Simulation summary

Within TM, a (010)-oriented LaPd$_{2}$Sn$_{2}$ surface in C2/m (10.2 Å film) is found to have a calculated energy band gap of 0.00 eV.
Within GGA-PBEsol, a (100)-oriented MoPtNi$_{2}$ surface in I4/mmm (7.5 Å film) is found to have a calculated energy band gap of 0.00 eV.
A (010) film of Y2Ni2Sn (about 11 Å thick, with Pd for the outermost Ni) was studied in HSE06, where its calculated energy band gap equals 0.00 eV.
Within HSE06, the (100) surface of CaRuSn in P4/nmm (6.8 Å film) is found to have a calculated energy band gap of 0.00 eV.
Within HSE12s, a (001)-oriented Ta$_{2}$Mo$_{3}$ surface in P4/mmm (8.0 Å film) is found to have a calculated energy band gap of 0.00 eV.
Within r2SCAN+SOC, a (100)-oriented SrPtAgGa$_{2}$ surface in P4/nmm (6.6 Å film) is found to have a calculated energy band gap of 0.00 eV.
a (10$\bar{1}$0)-oriented Ca$_{2}$YGa$_{6}$ surface in P6/mmm (12.7 Å film) was studied in HSE12s, where its calculated energy band gap equals 0.00 eV.
a (11$\bar{2}$0)-oriented CrMoCN surface in P3m1 (4.2 Å film) was studied in r2SCAN+rVV10, where its calculated energy band gap equals 0.00 eV.